Computed values

Crystal & Space group & Case & Functional & Remark & Surface energy γ [J/m²] \\
\hline
Dy12TiSi11O41 & Cm & (010) surface & r2SCAN & - & 1.41 \\
LaOs & P63/mmc & (10-10) surface & LDA & - & 1.17 \\
CaHf2Be3 & R-3m & (0001) surface & r2SCAN & - & 0.52 \\
KNbO2 & P6_3/mmc & (0001) surface & r2SCAN & may be polar & 1.98 \\
ZrFeSb & F-43m & (100) surface & r2SCAN & - & 1.56 \\
Sc2HfN & R-3m & (10-17) surface & r2SCAN & - & 1.40 \\
BN & P-62c & (0001) surface & r²SCAN+rVV10 & - & 0.18 \\
V3O & C2/m & (20-1) surface & PBEsol & - & 2.51 \\